Computed values

crystal & system & method & remark & free energy of reaction (each gas at 1 bar, 25 °C) [eV] & free energy of reaction (each gas at 1 bar, 400 °C) [eV] & free energy of reaction (each gas at 1 bar, 900 °C) [eV] \\
\hline
amorphous GeS2 & reaction Ge-S + HCl → Ge-Cl + H-S of one molecule with one Ge-S bond, at one 2.34 Å bond picked for a low transition state, with the attacked Ge bonded to 2 S, and the leaving S to 2 Ge at an angle of 83° to the bond & r²SCAN+rVV10 & this method missed its lab check on reaction energies; a learned potential made the glass & -0.23 & 0.28 & 0.92 \\